DFT results

DFT-PBEsol predicts that monoclinic Pd3Co5 in Pm, No. 6 has a formation energy per atom of 0.07 eV per atom.
PET-OMat-S (machine-learned potential) predicts that monoclinic SnZnAg2La2 in Pc, No. 7 has a formation energy per atom of -0.44 eV per atom.
optB86b-vdW predicts that cubic perovskite yttrium orthoaluminate has a formation energy per atom of -3.51 eV per atom. Experiment gives YAlO3 (perovskite, Pnma) a formation enthalpy of -1813.4 kJ/mol (298 K).
vdW-DF-C09 gives monoclinic Hf2GeSiO8 in C2/m, No. 12 a formation energy per atom of -3.00 eV per atom.